Computed values

compound & symmetry & theory & result & experiment \\
\hline
AgMg$_2$Pd & P4/mmm & the RPA on formation and cohesion (on r2SCAN's orbitals) & cohesive energy E$_{coh}$ from ACFDT-RPA 2.73 eV per atom; E$_f$ (RPA) -0.46 eV per atom & - \\
Ca$_2$Li$_4$MgN$_6$Si$_2$ & C2/m & the RPA on formation and cohesion (on r2SCAN's orbitals) & cohesive energy E$_{coh}$ from ACFDT-RPA 4.27 eV per atom; E$_f$ (RPA) -1.08 eV per atom & - \\
BNi$_6$Si$_2$ & P-62m & the RPA on formation and cohesion (on r2SCAN's orbitals) & cohesive energy E$_{coh}$ from ACFDT-RPA 4.82 eV per atom; E$_f$ (RPA) -0.37 eV per atom & - \\
Ba$_6$Ca$_7$H$_{26}$ & C2/m & the RPA on formation and cohesion (on r2SCAN's orbitals) & cohesive energy E$_{coh}$ from ACFDT-RPA 2.65 eV per atom; E$_f$ (RPA) -0.54 eV per atom & - \\
Ca$_2$O$_9$Ta$_5$ & P4/mmm & the RPA on formation and cohesion (on r2SCAN's orbitals) & cohesive energy E$_{coh}$ from ACFDT-RPA 6.77 eV per atom; E$_f$ (RPA) -2.67 eV per atom & - \\
Cd2TeSe & P-4m2 & the RPA on formation and cohesion (on r2SCAN's orbitals) & cohesive energy E$_{coh}$ from ACFDT-RPA 2.27 eV per atom; E$_f$ (RPA) -0.61 eV per atom & - \\
BaO$_7$Sr$_2$Ti$_2$ & I4/mmm & the RPA on formation and cohesion (on r2SCAN's orbitals) & cohesive energy E$_{coh}$ from ACFDT-RPA 5.94 eV per atom & - \\
Ba$_2$GaInO$_5$ & Imma & the RPA on formation and cohesion (on r2SCAN's orbitals) & cohesive energy E$_{coh}$ from ACFDT-RPA 4.86 eV per atom & - \\
Mn$_3$Pd$_5$ & Cmmm & the RPA on formation and cohesion (on r2SCAN's orbitals) & cohesive energy E$_{coh}$ from ACFDT-RPA 3.68 eV per atom & - \\
Mn3Ga & I4/mmm & the RPA on formation and cohesion (on r2SCAN's orbitals) & cohesive energy E$_{coh}$ from ACFDT-RPA 2.67 eV per atom & - \\
AlAsO4 & I-4 & the RPA on formation and cohesion (on r2SCAN's orbitals) & cohesive energy E$_{coh}$ from ACFDT-RPA 4.92 eV per atom & - \\
Ba$_3$Zn$_8$ & Immm & the RPA on formation and cohesion (on r2SCAN's orbitals) & cohesive energy E$_{coh}$ from ACFDT-RPA 1.49 eV per atom; E$_f$ (RPA) -0.192 eV per atom & - \\
CaCdGe & P-62m & the RPA on formation and cohesion (on r2SCAN's orbitals) & cohesive energy E$_{coh}$ from ACFDT-RPA 2.64 eV per atom; E$_f$ (RPA) -0.498 eV per atom & - \\
BaFSe & C2/m & the RPA on formation and cohesion (on r2SCAN's orbitals) & cohesive energy E$_{coh}$ from ACFDT-RPA 4.52 eV per atom; E$_f$ (RPA) -2.89 eV per atom & - \\
In$_2$SSe$_2$ & R3m & the RPA on formation and cohesion (on r2SCAN's orbitals) & cohesive energy E$_{coh}$ from ACFDT-RPA 3.16 eV per atom & - \\
rock-salt OSr & - & the RPA on formation and cohesion (on r2SCAN's orbitals) & cohesive energy E$_{coh}$ from ACFDT-RPA 5.03 eV per atom; E$_f$ (RPA) -3.034 eV per atom & cohesive energy = 5.2008 eV per atom (cubic, 0 K), formation enthalpy = -590.4 kJ/mol, or -3.06 eV/atom (298 K) \\
tetragonal MoO$_4$Sr & - & the RPA on formation and cohesion (on r2SCAN's orbitals) & cohesive energy E$_{coh}$ from ACFDT-RPA 5.60 eV per atom; E$_f$ (RPA) -2.65 eV per atom & formation enthalpy = -370 kcal/mol (298 K) \\
Ag$_2$HfS$_3$ & Cmce & the RPA on formation and cohesion (on r2SCAN's orbitals) & cohesive energy E$_{coh}$ from ACFDT-RPA 4.24 eV per atom; E$_f$ (RPA) -0.90 eV per atom & - \\
Ca$_8$Y & I4/mmm & the RPA on formation and cohesion (on r2SCAN's orbitals) & cohesive energy E$_{coh}$ from ACFDT-RPA 1.80 eV per atom; E$_f$ (RPA) 0.06 eV per atom & - \\
B27 SiTi & - & the RPA on formation and cohesion (on r2SCAN's orbitals) & cohesive energy E$_{coh}$ from ACFDT-RPA 5.22 eV per atom & - \\
Ag$_4$S$_5$Te & I4/m & the RPA on formation and cohesion (on r2SCAN's orbitals) & cohesive energy E$_{coh}$ from ACFDT-RPA 2.64 eV per atom; E$_f$ (RPA) 0.05 eV per atom & - \\
Be$_2$SSe & P-4m2 & the RPA on formation and cohesion (on r2SCAN's orbitals) & cohesive energy E$_{coh}$ from ACFDT-RPA 4.04 eV per atom; E$_f$ (RPA) -1.16 eV per atom & - \\
CuZn2GaS4 & I-42m & the RPA on formation and cohesion (on r2SCAN's orbitals) & cohesive energy E$_{coh}$ from ACFDT-RPA 3.27 eV per atom; E$_f$ (RPA) -0.88 eV per atom & - \\
Ba$_4$BrHN$_2$ & R-3m & the RPA on formation and cohesion (on r2SCAN's orbitals) & cohesive energy E$_{coh}$ from ACFDT-RPA 3.54 eV per atom; E$_f$ (RPA) -1.01 eV per atom & - \\
ScZnAl & Immm & the RPA on formation and cohesion (on r2SCAN's orbitals) & cohesive energy E$_{coh}$ from ACFDT-RPA 3.18 eV per atom; E$_f$ (RPA) -0.422 eV per atom & - \\
Li3P11 & Cm & the RPA on formation and cohesion (on r2SCAN's orbitals) & cohesive energy E$_{coh}$ from ACFDT-RPA 3.25 eV per atom; E$_f$ (RPA) -0.32 eV per atom & - \\
CoFe$_3$Ga & Cm & the RPA on formation and cohesion (on r2SCAN's orbitals) & cohesive energy E$_{coh}$ from ACFDT-RPA 4.03 eV per atom & - \\
Al$_5$As$_3$S$_3$ & Pmm2 & the RPA on formation and cohesion (on r2SCAN's orbitals) & cohesive energy E$_{coh}$ from ACFDT-RPA 3.92 eV per atom & - \\
YPd2O4 & I41/a & the RPA on formation and cohesion (on r2SCAN's orbitals) & cohesive energy E$_{coh}$ from ACFDT-RPA 4.82 eV per atom; E$_f$ (RPA) -1.79 eV per atom & - \\
chalcopyrite AgInSe2 & I-42d & the RPA on formation and cohesion (on r2SCAN's orbitals) & cohesive energy E$_{coh}$ from ACFDT-RPA 2.99 eV per atom & cohesive energy = 3.122 eV per atom (mass spectrometry) \\
BLiSe$_2$ & I-42d & the RPA on formation and cohesion (on r2SCAN's orbitals) & cohesive energy E$_{coh}$ from ACFDT-RPA 3.65 eV per atom; E$_f$ (RPA) -0.71 eV per atom & - \\
Mg3HfCu8 & P3m1 & the RPA on formation and cohesion (on r2SCAN's orbitals) & cohesive energy E$_{coh}$ from ACFDT-RPA 3.17 eV per atom; E$_f$ (RPA) -0.13 eV per atom & - \\